Computed values

r²SCAN gives Fe50B25Ni18Ta7 glass (remark: a learned potential made the glass) a ρ of 8.600 g/cm^3, an average coordination number of 12.1, an average bond length d_avg of 2.457 Å and a formation energy relative to the pure elements of -0.0393 eV per atom.
r2SCAN+rVV10 gives Si0.41Al0.3La0.29ON0.47 glass (remark: a learned potential made the glass) a ρ of 4.136 g/cm^3, an E of 106 GPa, an average cation coordination number of 4.86, an average bond length d_avg of 2.067 Å and a formation energy relative to the pure elements of -2.66 eV per atom.
r2SCAN+rVV10 gives SiAlBON glass (26.8 at.% Si, 6.8 at.% Al, 2.1 at.% B, 59.2 at.% O and 5.1 at.% N) (remark: a learned potential made the glass) a ρ of 2.375 g/cm^3, an E of 78.4 GPa, an average cation coordination number of 3.95, an average bond length d_avg of 1.646 Å and a formation energy relative to the pure elements of -2.78 eV per atom.
r2SCAN+rVV10 predicts that Hf0.5Y0.39Si0.11O1.47N0.22 glass (remark: a learned potential made the glass) has a ρ of 7.216 g/cm^3, an E of 137 GPa, an average cation coordination number of 6.06, an average bond length d_avg of 2.167 Å and a formation energy relative to the pure elements of -3.43 eV per atom.
r2SCAN+rVV10 predicts that La2O3-ZrO2 glass (molar ratio 62.6:37.4) (remark: a learned potential made the glass) has a ρ of 6.028 g/cm^3, an E of 82.4 GPa, an average cation coordination number of 6.41, an average bond length d_avg of 2.391 Å and a formation energy relative to the pure elements of -3.69 eV per atom.
r2SCAN+rVV10 gives amorphous Zn63In22Al15 oxide (remark: a learned potential made the glass) a ρ of 5.468 g/cm^3, an E of 99.9 GPa, an average cation coordination number of 4.48, an average bond length d_avg of 2.003 Å and a formation energy relative to the pure elements of -1.87 eV per atom.
r2SCAN+rVV10 gives HfO2-Ta2O5-TiO2-Nb2O5 glass (molar ratio 35.8:17.9:31.8:14.6) (remark: a learned potential made the glass) a ρ of 6.511 g/cm^3, an E of 107 GPa, an average cation coordination number of 5.86, an average bond length d_avg of 2.005 Å and a formation energy relative to the pure elements of -3.21 eV per atom.
r2SCAN+rVV10 predicts that SiO2-B2O3-Y2O3 glass (molar ratio 76.5:19.1:4.3) (remark: a learned potential made the glass) has a ρ of 2.331 g/cm^3, an E of 53.1 GPa, an average cation coordination number of 3.85, an average bond length d_avg of 1.631 Å and a formation energy relative to the pure elements of -2.90 eV per atom.
r2SCAN+rVV10 predicts that amorphous Ta67La33 oxide (remark: a learned potential made the glass) has a ρ of 7.243 g/cm^3, an E of 79.9 GPa, an average cation coordination number of 6.23, an average bond length d_avg of 2.178 Å and a formation energy relative to the pure elements of -3.29 eV per atom.
r2SCAN+rVV10 gives Se48Ge31Te21 glass (remark: a learned potential made the glass) a ρ of 4.538 g/cm^3, an E of 16.2 GPa, an average coordination number of 2.61, an average bond length d_avg of 2.456 Å and a formation energy relative to the pure elements of -0.123 eV per atom.
r2SCAN+rVV10 gives TiO2-Nb2O5 glass (molar ratio 93:7) (remark: a learned potential made the glass) a ρ of 4.079 g/cm^3, an E of 122 GPa, an average cation coordination number of 5.68, an average bond length d_avg of 1.949 Å and a formation energy relative to the pure elements of -3.23 eV per atom.
r²SCAN predicts that Fe66B34 glass (remark: a learned potential made the glass) has a ρ of 7.085 g/cm^3, an average coordination number of 12.0, an average bond length d_avg of 2.388 Å and a formation energy relative to the pure elements of -0.0525 eV per atom.